Calculated properties

crystal & space group & functional & remark & result & expt. \\
\hline
Ga5AlAs6 & Pm & LDA & - & average volume per atom 22.2 Å³ per atom & - \\
θ-Ni₂Si & P6₃/mmc & r2SCAN & doubtful: it includes the strain energy of another functional's geometry & formation energy from the elements -0.48 eV/atom & Ni2Si (orthorhombic, Pnma): formation enthalpy -34.1 kcal/mol (298 K) \\